Simulation summary

As substituting for Te in Cd8S5SeTe2 (Pmm2) (1 in 4) was studied in HISS, where its calculated gap between filled and empty levels equals 0.000 eV. Neutral antisite Al on the Sb sublattice (Al<sub>Sb</sub>) (site 1 of 4) in Ga<sub>4</sub>AlAsSb<sub>4</sub> (Imm2, orthorhombic) (cell size N<sub>atoms</sub> = 30) was studied in HSE06, where its calculated gap between filled and empty levels equals 0.000 eV. Within HSE12s, a neutral O vacancy (site 2 of 2) in Ba2RuAlO6 (R-3m) (40-atom cell) (remark: not the ground state) is found to have a calculated gap between filled and empty levels of 0.408 eV, a net spin moment of the cell of 10 μB and a largest spin moment on one atom of 1.914 μB. Within HSE06+D3(BJ), substitutional Be on the Ga site (Be<sub>Ga</sub>) in hexagonal GaTe (1 out of 16) is found to have a calculated gap between filled and empty levels of 0.000 eV. Within HSE06, Rh substituting for V in B-V2O5 (C2/c) (1 in 8) is found to have a calculated gap between filled and empty levels of 1.188 eV, a net spin moment of the cell of 2 μB and a largest spin moment on one atom of 0.909 μB. Within PBE0, neutral interstitial O (O<sub>i</sub>) in MgV<sub>2</sub>O<sub>2</sub>F<sub>6</sub> (C2, monoclinic) (cell size N<sub>atoms</sub> = 33) is found to have a calculated gap between filled and empty levels of 3.824 eV, a net spin moment of the cell of 6 μB and a largest spin moment on one atom of 0.917 μB. Substitutional Bi on the Cr site (Bi<sub>Cr</sub>) in C40 CrSi<sub>2</sub> (P6<sub>2</sub>22, hexagonal) (1 out of 9) was studied in LAK, where its calculated gap between filled and empty levels equals 0.000 eV. Within GGA-PBEsol, In<sub>4</sub>P<sub>2</sub>AsSb (I-4, tetragonal) is found to have a calculated gap between filled and empty levels of 0.000 eV. Neutral interstitial As (As<sub>i</sub>) in InGaAs<sub>2</sub> (R3, rhombohedral) (cell size N<sub>atoms</sub> = 32) was studied in HSE06, where its calculated gap between filled and empty levels equals 0.000 eV. Within WC, monoclinic Li<sub>3</sub>VF<sub>6</sub> is found to have a calculated gap between filled and empty levels of 0.151 eV. Cu substituting for Cd (site 3 of 3) in CdHgTe2 (P3m1) (1 in 9) was studied in optB88-vdW, where its calculated gap between filled and empty levels equals 0.000 eV. Within GGA-PBEsol, SnPtS<sub>2</sub>Te<sub>2</sub> (Pm, monoclinic) is found to have a calculated gap between filled and empty levels of 0.000 eV. Zn substituting for Co in AgCoF4 (Cmmm) (1 in 4) was studied in r2SCANh (remark: not the ground state), where its calculated gap between filled and empty levels equals 0.000 eV, its net spin moment of the cell equals 11 μB and its largest spin moment on one atom equals 3.233 μB. Substitutional Bi on the Hf site (Bi<sub>Hf</sub>) in Hf<sub>2</sub>ZrTiSe<sub>8</sub> (C2/m, monoclinic) (1 out of 8) was studied in rVV10, where its calculated gap between filled and empty levels equals 0.000 eV. A neutral Mo vacancy in WMo2Se2Te4 (P-6m2) (36-atom cell) was studied in GGA-PBEsol, where its calculated gap between filled and empty levels equals 0.000 eV. Within DD-r2SCANH, neutral antisite Sr on the Ti sublattice (Sr<sub>Ti</sub>) in tetragonal SrTiO<sub>3</sub> (cell size N<sub>atoms</sub> = 40) is found to have a calculated gap between filled and empty levels of 2.727 eV, a net spin moment of the cell of 2 μB and a largest spin moment on one atom of 0.479 μB.